Crystal; Space group; Method; Result
Tl₂Rh₂PuO₆; C2/m; DFT (r2SCAN); "energy above hull 58 meV/atom; cohesive energy 4.72 eV/atom; density 9.18 g/cm³; formation energy with spin-orbit coupling -1.492 eV/atom"
MnAuZn₃; Cmcm; DFT (r2SCAN); sizes of spin moments (with spin-orbit coupling, Mn) 3.96 μB
Gd₃ScO; Pm3̄m; DFT (r2SCAN); "shear modulus 35.1 GPa; Young's modulus 88.8 GPa; Poisson ratio 0.27; density 7.42 g/cm³; hydrostatic bulk modulus 63.5 GPa; universal anisotropy index 0.73"
Pd₉GaSb₂; P4/mmm; DFT (r2SCAN); "colour CIELAB (L*) 84; colour CIELAB (a*) -1; colour CIELAB (b*) 0.00; colour CIELAB (C*) 1"
CuHg(SeO₃)₂; P2₁/c; DFT (r2SCAN); sizes of spin moments (with spin-orbit coupling, Cu) 0.67 μB
Y₃In₄Ge; I4/mcm; DFT (r2SCAN); "unscreened plasma energy of free electrons 2.77 eV; least unscreened plasma energy over polarisations 2.59 eV; lowest plasmon 12.90 eV; plasmonic quality −ε1/ε2 at 633 nm 0.15; sunlight absorbed by an opaque piece 39 %; daylight through a 10 nm film 26 %"
FrLiZnPo₂; I4̄m2; r2SCAN+rVV10; "nearest neighbours (Li–Po) 2.82 Å; nearest neighbours (Zn–Po) 2.82 Å; nearest neighbours (Fr–Po) 4.02 Å"
SrLaBi; P4/nmm; r2SCAN+rVV10; "permittivity at 633 nm (ε1) 7.1; permittivity at 633 nm (ε2) 9.4"